Simulation summary

Calculations on N2 on Si-terminated tetragonal WSi2(112) with 14.5 preadsorbed Si atoms/nm² (supercell area of 1.24 nm²) with rev-vdW-DF2 (remark: the surface itself rearranges; the layer rearranges into a lower form than its reference; an adsorbed state may be short-lived; the search may have missed a lower arrangement of the layer) yield a N-N bond length within the adsorbate of 1.10 Å.